Calculated properties

DFT-r2SCAN gives LiDyTi2O6 (#146) (remark: 4f moments left out) a net magnetization of 0.00 μ_B/atom. DFT-r2SCAN predicts that Na2NiP (#63) (remark: the magnetic order is undecided) has a net magnetization of 0.19 μ_B/atom.